[PBEsol] SrCuTaS4 (strontium copper tantalum sulfide) (space group P21/m, monoclinic): bulk modulus B = 19 GPa
[MACE-MPA-0+D3(BJ) (machine-learned potential)] GaAlIn4Te2Se4 (space group Cm, monoclinic): bulk modulus B = 28 GPa
[SevenNet-l3i5+D3(BJ) (machine-learned potential)] LN-type zinc tin trioxide: bulk modulus B = 171 GPa
[PET-OMat-S (machine-learned potential)] W-Rh-Al compound WRh3Al2 (space group P4/mmm, tetragonal): bulk modulus B = 225 GPa
[PBEsol] Cu2SrBa3As2O2 (space group Pm, monoclinic): bulk modulus B = 55 GPa
[Stillinger-Weber (force field)] Hg2Cd4Se5Te (space group Cm, monoclinic): bulk modulus B = 51 GPa
[PBEsol] Al5PSbAs3 (space group Cm): bulk modulus B = 70 GPa
[PET-OMAD-S (machine-learned potential)] Ca2Cu4Ga3Si (space group P-4m2): bulk modulus B = 78 GPa